According to r²SCAN+rVV10, Ta2NiTe6 (space group C2/m) has a basal spacing of the crystal of 6.77 Å and a closest atomic contact between neighboring layers of 3.80 Å.